First-principles data

BLYP gives Ba3Ti2MnO9 [P-3m1] a largest single-site spin moment (m_max) of 2.609 Bohr magnetons.

DFT-r2SCAN predicts that Mg substituting for Na (site 2 of 2) in Na2CaSnBr6 [R3] (1 in 6) (remark: doubtful: two programs disagree under PBEsol) has a largest single-site spin moment (m_max) of 0.382 Bohr magnetons.

DFT-HSE06 gives Re substituting for Ge (site 1 of 3) in CaGe2O5 [P-1] (1 in 8) (remark: doubtful: two programs disagree under PBEsol) a largest single-site spin moment (m_max) of 1.720 Bohr magnetons.

r2SCAN+rVV10 gives the (11-20) surface of KMnSbI6 [P312] (15.1 Å film) (remark: doubtful: the result may have an error that comes from the set-up or the analysis) a largest single-site spin moment (m_max) of 4.627 Bohr magnetons.